{"compound": "bare Ru(0001) slab", "system": "surface Ru atom (bonded to 9 Ru, and to N of the adsorbate; 0.1 Å above the adsorbate-free surface's top heavy atom; one of 2 alike) beside intact adsorbed Ta(NMe2)5, at a coverage of 0.99/nm²", "method": "r2SCAN+rVV10", "remark": "at best metastable, as a reacted form is lower", "shortest Ru–Ru bond length [Å]": 2.66, "d_max(Ru–Ru) [Å]": 2.77, "substrate–adsorbate bond distance d(Ru–N) [Å]": 2.27}